DFT results

- tetragonal Au₄BC (space group P4/mmm): DFT (PBEsol) calculated band gap E_g 0.00 eV
- orthorhombic InAlGa₂P₄ (space group Pmm2): r2SCAN+D4 ω_max(Γ) of the simulation cell 453.1 cm-1
- orthorhombic tin monosulfide (space group Cmc2₁), 4 GPa: hybrid DFT (HSE06) calculated band gap E_g 0.62 eV [expt.: SnS (Pnma) at ambient pressure: band gap 1.09 eV]
- tetragonal AgCuPS₄ (space group I4̄), (001)-plane biaxial strain: -1.5%: DFT (r2SCAN) strain along the (001) plane normal 2.282 %